DFT results

| Compound | Space group | System | Method | Remark | Specific surface energy [J/m^2] |
|---|---|---|---|---|---|
| magnesium niobate (MgNb2O6) | P4_2/mnm, no. 136 | (211)-oriented surface | r2SCAN | - | 1.2 |
| (211)-oriented SbI4 surface | P-43m, no. 215 | - | r2SCAN+rVV10 | perhaps lowered by a distortion | 0.1 |
| (10-13)-oriented MgNi3O7 surface | P6_3, no. 173 | spin polarization neglected | r2SCAN | may be polar | 1.4 |
| (010)-oriented Tl2Sb2O(PO4)2 surface | Cm, no. 8 | - | r2SCAN | - | 0.2 |
| AlSbTe | Pnma | (201) surface | r2SCAN+rVV10 | - | 0.6 |
| (100)-oriented MnAl12 surface | Im-3, no. 204 | - | r2SCAN | - | 1.2 |
| (010)-oriented V2Ir2Ge9 surface | Imm2, no. 44 | - | r2SCAN | - | 0.9 |
| (113)-oriented K2Ba7(O2)8 surface | P-1, no. 2 | - | r2SCAN | - | 0.5 |
| titanium tetrafluoride (TiF4) | I4/mmm, no. 139 | (211)-oriented surface | r2SCAN+rVV10 | - | 0.3 |
| (11-23)-oriented Ca3Mg6Si5 surface | P6_3/m, no. 176 | - | r2SCAN | - | 0.9 |
| LaPdBi | F-43m | (310) surface | r2SCAN | - | 0.9 |
| (111)-oriented CoRhP surface | F-43m, no. 216 | spin polarization neglected | r2SCAN | - | 1.8 |
| Mg3TeSe2 | Cc | (101) surface | r2SCAN+rVV10 | - | 0.6 |
| (10-11)-oriented SnSiF6 surface | R-3m, no. 166 | - | r2SCAN+rVV10 | perhaps lowered by a distortion | 0.4 |
| TaPd2 | Immm | (101) surface | r2SCAN+rVV10 | - | 2.4 |
| (0001)-oriented BaMgMn2O6 surface | P-31m, no. 162 | - | r2SCAN | - | 0.8 |
| (101)-oriented RuCd2Sb surface | P4_2/mnm, no. 136 | - | r2SCAN | - | 0.9 |
| SrBi2O4 | C2/c | (110) surface | r2SCAN+rVV10 | - | 0.5 |
| (001)-oriented Ca2Pb2ZrTi3O12 surface | P1, no. 1 | - | r2SCAN | - | 1.0 |
| thallium arsenic selenide (Tl3AsSe3) | R3m, no. 160 | (21-31)-oriented surface | r2SCAN+rVV10 | - | 0.4 |
| (111)-oriented K2Ag surface | I4/mcm, no. 140 | - | r2SCAN | - | 0.1 |
| (20-21)-oriented LuAlTeO6 surface | P312, no. 149 | - | r2SCAN | may be polar | 1.7 |
| (11-20)-oriented Nb19Ge5 surface | P-3, no. 147 | - | r2SCAN | - | 2.2 |
| BePt4S5 | P-4m2 | (103) surface | r2SCAN | may be polar | 1.1 |